IrPtNi2Al4 in Cm, Pd substituting for Ni (next to 8 Al, 4 Ir, 1 Ni and 1 Pt), 1 in 8 by r²SCAN+rVV10 -> D(E) averaged from about 0.4 eV below to about 0.4 eV above EF 0.409 states/eV per atom
HgGa2Se2Te2 in C2, neutral Se vacancy, 35-atom cell by HSE -> average nearest-neighbor outward relaxation at the defect site -0.128 angstrom, largest host-atom relaxation distance 0.696 angstrom
DyOF in R-3m, (0001) slab, d_slab = 12.6 Å by PBEsol+SOC -> surface energy per unit area 1.09 J/m^2
ZrSc7Pt4Zn2 in R-3m, far pair by BEEF-vdW -> D(E) averaged from about 0.4 eV below to about 0.4 eV above EF 0.830 states/eV per atom
Mn2IrSi in F-43m, (110) surface, 4.1 Å film by GGA-PBEsol -> mean nearest-neighbour distance 2.470 angstrom, slab thickness between the outermost nuclei 2.932 angstrom, minimum distance between any two atoms 2.424 angstrom
Ag2GeS3 in Imm2, (100) slab, d_slab = 7.6 Å by HSE -> surface energy per unit area 0.17 J/m^2
Zr6ZnSb2 in P-62m by GGA-PBEsol -> average volume per atom 21.3 Å3/atom
PtAuAgZn in P4mm, (110) slab, d_slab = 8.1 Å by OFR2 -> work function φ 4.68 eV
Cd4HfSnO8 in P2/m by mBJ -> calculated maximum gap around the Fermi energy 2.796 eV, calculated E_LUMO − E_HOMO 2.796 eV
YbAu2Si2 in I4/mmm, (100) slab, d_slab = 10.6 Å by SG4 (remark: doubtful) -> D(E) averaged from about 0.2 eV below to about 0.2 eV above EF 0.411 states/eV per atom
HfMn4As2 in P42/mnm, (100) surface, 10.4 Å film by r²SCAN -> total magnetic moment per atom 1.45 μB/atom
AuAgIn in P3m1 by HSE (remark: doubtful) -> D(E) averaged from about 0.4 eV below to about 0.4 eV above EF 0.242 states/eV per atom
YNi2CuGa4 in R-3m, (11-20) slab, d_slab = 4.1 Å by HSEsol -> calculated band-gap energy 0.00 eV
In2AlSb3 in Cm, (010) slab, d_slab = 5.8 Å by r²SCAN -> D(E) averaged from about 0.2 eV below to about 0.2 eV above EF 0.324 states/eV per atom
Ti in P6/mmm, Cr substituting for Ti (11-fold site), 1 in 36 by GGA-PBEsol -> D(E) averaged from about 0.4 eV below to about 0.4 eV above EF 1.207 states/eV per atom
wurtzite ZnTe, iron atom occupying a zinc lattice site, x_Fe = 25% by PBEsol+DMFT -> largest paramagnetic-state d-shell local moment at long times 3.829 μ_B, highest instantaneous on-site magnetic moment of the d electrons 3.857 μ_B
chalcopyrite MgSiP2 in I-42d, antimony atom occupying a magnesium lattice site, 1/16 substitution by BEEF-vdW (remark: doubtful: the moment doesn't fit the electron count, so bands are partly filled on this k-mesh) -> net spin magnetic moment per cell 0.748 μ_B, maximum local spin moment 0.128 μ_B
LiTi3O6 in R3, neutral antisite titanium on the lithium sublattice, supercell of 40 atoms by mBEEF -> D(E) averaged from about 0.4 eV below to about 0.4 eV above EF 0.406 states/eV per atom, spin polarization near the Fermi level 51.54 %, net spin magnetic moment per cell 6.969 μ_B, maximum local spin moment 0.917 μ_B
Hf2ZrPbS4Te4, sheet by WC -> D(E) averaged from about 0.4 eV below to about 0.4 eV above EF 0.413 states/eV per atom
Ti3CuZn2 in P4/mmm by PET-OMat-S (machine-learned potential) -> heat of formation -0.15 eV/atom
Sc15Mo3N16F2 in C2, middle one of the dopant pairs by GGA-PBEsol -> D(E) averaged from about 0.4 eV below to about 0.4 eV above EF 0.288 states/eV per atom, E_int of the pair (< 0 for attraction) 0.811 eV
CoNi7Ge4 in Pm, neutral vacant nickel site (site 5 of 7), supercell of 24 atoms by HSE -> D(E) averaged from about 0.4 eV below to about 0.4 eV above EF 0.292 states/eV per atom
MgSc3Ru2 in P4/mmm, (110) surface, 9.1 Å film by optPBE-vdW (remark: doubtful) -> D(E) averaged from about 0.2 eV below to about 0.2 eV above EF 0.853 states/eV per atom
Cd2AlBiO6 in R3, neutral vacant bismuth site, supercell of 40 atoms by r²SCAN+D3(BJ)-ATM -> net spin magnetic moment per cell 5 μ_B, maximum local spin moment 0.674 μ_B
PbCd3S4 in Cm, (010) surface, 4.2 Å film by DFT-LDA -> E_vac − E_VBM 5.92 eV
LaRuFeP2 in I-4m2 by r²SCAN -> cell parameter a 3.913 angstrom, unit-cell parameter c 11.03 angstrom, density ρ 7.034 g/cm^3, mean nearest-neighbour distance 2.449 angstrom, minimum distance between any two atoms 2.258 angstrom
InAlSe2 in I4/mcm, Cl substituting for Se, 1 in 16 by GGA-PBEsol -> D(E) averaged from about 0.4 eV below to about 0.4 eV above EF 0.054 states/eV per atom
CoSi in P21/c, (100) slab, d_slab = 7.6 Å by DFT-LDA (remark: doubtful: it includes the strain energy of another functional's geometry) -> surface energy per unit area 2.65 J/m^2
Sc2NbPt9 in P4/mmm, Ir substituting for Pt (site 2 of 4), 1 in 18 by rev-vdW-DF2 -> D(E) averaged from about 0.4 eV below to about 0.4 eV above EF 0.452 states/eV per atom
Co3Pt2Cu7 in P2/m by MACE-MPA-0 (machine-learned potential) -> average volume per atom 12.5 Å3/atom
Mn2Rh3Sb in P-3m1, (11-20) surface, 8.7 Å film by HSEsol -> total magnetic moment per atom 1.65 μB/atom
ordered HgSe0.25Te0.75 in P-4m2, antimony atom occupying a selenium lattice site, 1/4 substitution by MVS -> calculated maximum gap around the Fermi energy 0.682 eV, calculated E_LUMO − E_HOMO 0.000 eV